First-principles data

Formula; Symmetry; Theory; Remark; Energy of mixing from Sn5HgSe6 and Pb5HgSe6 in the C2/m structure [meV/atom]
SnPb4HgSe6; C2; BEEF-vdW; doubtful: it includes the strain energy of another functional's geometry; -0.410
Sn2Pb3HgSe6; C2/m; BEEF-vdW; doubtful: it includes the strain energy of another functional's geometry; 1.557